First-principles data

| crystal | space group | theory | result |
|---|---|---|---|
| InBi₃Na₄S₈ | R3̄m, rhombohedral | r²SCAN | m_n* parallel to the (001) plane 0.34 m₀; electron mass parallel to the c-axis 0.42 m₀ |
| Pu₂Sr₃BaN₆ | C2/m, monoclinic | r²SCAN | electron effective mass along b 5.7 m₀; electron effective mass perpendicular to the ab plane 8.7 m₀; electron effective mass along a 45 m₀ |
| In₂Ir₄SrGe₄ | I4̄2m, tetragonal | r²SCAN | m_n* parallel to the (001) plane 0.78 m₀; electron mass parallel to the c-axis 1.6 m₀ |
| Cs2NaCrCl6 | P-3m1 | r2SCAN+U+rVV10 | m_n* parallel to the (001) plane 3.2 m₀ |
| SrB12H12 | P31c | r²SCAN | m_n* parallel to the (001) plane 1.6 m₀; electron mass parallel to the c-axis 1.4 m₀ |
| CrFe₃Zn₂O₈ | R3̄m, rhombohedral | r2SCAN+U | m_n* parallel to the (001) plane 1.8 m₀; electron mass parallel to the c-axis 33 m₀ |
| Ca₃B₂N₄ | Immm, orthorhombic | r²SCAN | electron effective mass along a 0.59 m₀; electron effective mass along b 0.84 m₀; electron mass parallel to the c-axis 1.5 m₀ |
| Ge4TeSe3 | R3m | r2SCAN+rVV10 | m_n* parallel to the (001) plane 0.31 m₀; electron mass parallel to the c-axis 0.16 m₀ |